DFT results

SnGeBi4Se8 [No. 8], 2D sheet, 1L nanosheet; r2SCAN+D3(BJ) (remark: doubtful: it includes the strain energy of another functional's geometry); formation energy: -0.34 eV/atom
Ba3SrF4I4 [I4mm]; DFT (PBE); formation energy: -2.94 eV/atom
In2Al2PSb3 [Pmm2]; rSCAN (remark: doubtful: it includes the strain energy of another functional's geometry); formation energy: -0.29 eV/atom
Sb4SeS3I4 [No. 6]; DFT (PBEsol); formation energy: -0.42 eV/atom
Ga2In2SbP3 [No. 42]; SCAN (remark: doubtful: it includes the strain energy of another functional's geometry); formation energy: -0.28 eV/atom
rock-salt CsCl [Fm-3m]; PET-MAD-S 1.6 (machine-learned potential); formation energy: -2.26 eV/atom; vs experimental value: CsCl (Pm-3m): formation enthalpy -443.04 kJ/mol (298 K)
ZrHfO4 [No. 12]; DFT (PBE); formation energy: -3.44 eV/atom
SrAlGa3 [I-4m2]; DFT (PBE); formation energy: -0.37 eV/atom